Computed values

NbSSe [R3m] by GFN1-xTB (tight binding) => near-Fermi-level density of states (DOS, window half-width ≈ 0.2 eV) 1.437 states/eV per atom, ⟨vF⟩ 1.214 10⁵ m/s
Ti3Se2Te4 [P3m1] by PBE+D3(BJ) => near-Fermi-level density of states (DOS, window half-width ≈ 0.2 eV) 0.444 states/eV per atom
Ti₂ZrHfSi₄ [Pmm2] by GGA-PBE => near-Fermi-level density of states (DOS, window half-width ≈ 0.2 eV) 0.450 states/eV per atom
Si₂CGe [Pmm2], +4.5% shear, axes [100] and [001] by r²SCAN => near-Fermi-level density of states (DOS, window half-width ≈ 0.2 eV) 0.111 states/eV per atom
ZrTe [P6̄m2], -0.75% biaxial strain parallel to (0001) by LDA (remark: doubtful) => near-Fermi-level density of states (DOS, window half-width ≈ 0.2 eV) 0.133 states/eV per atom
WNiSr₂S₆ [Fm3̄m] by GGA-PBEsol => near-Fermi-level density of states (DOS, window half-width ≈ 0.2 eV) 0.469 states/eV per atom
MoHfN₂ [P6̄m2], under uniaxial strain of +1.6% in the [11̄00] direction, other dimensions fixed by LDA => near-Fermi-level density of states (DOS, window half-width ≈ 0.2 eV) 0.451 states/eV per atom
Al₂NiRu [P4/mmm] by GGA-PBEsol => near-Fermi-level density of states (DOS, window half-width ≈ 0.2 eV) 0.359 states/eV per atom, ⟨vF⟩ 5.232 10⁵ m/s